| Formula | Symmetry | Case | Method | Remark | Result |
|---|---|---|---|---|---|
| CuNb$_2$S$_5$O | P1, No. 1 | +4.5% uniaxial deformation along [010], cell otherwise fixed | r²SCAN | without LO-TO splitting | maximum zone-center phonon frequency (no LO-TO splitting) 661 1/cm |
| YScC | P2/m | +1.6% uniaxial strain along [010] | r²SCAN | - | a 5.959 angstrom; cell length b 3.547 angstrom; c-axis length 6.085 angstrom; calculated density 3.914 g/cc; nearest-neighbor distance averaged over all atoms 2.350 angstrom; shortest bond length from Sc to its first coordination sphere 2.273 angstrom |
| MgScCu$_4$ | F-43m, No. 216 | - | HISS | - | compression modulus 97 GPa |
| FrCdCl3 | Pm-3m | +0.75% shear strain between [110] and [001] | PBEsol+D3(BJ)+SOC | - | E$_{strain}$ 0.076 meV atom⁻¹; shear stress component 0.117 GPa |